According to r2SCAN, Cu3FeS8 (R-3, no. 148) has a N_3d(E_F) of Cu in states/(eV·Cu atom) of 0.38, a N_3d(E_F) of Fe in states/(eV·Fe atom) of 0.73 and a N_3p(E_F) of S in states/(eV·S atom) of 0.28.